DFT results

1. CaPo (space group Fm-3m), holes: HSE06 + SOC thermoelectric power at 900 K and a carrier density of 1e+18 cm⁻³ 543 uV/K, thermoelectric power at 900 K and a carrier density of 1e+19 cm⁻³ 348 uV/K, thermoelectric power at 900 K and a carrier density of 1e+20 cm⁻³ 166 uV/K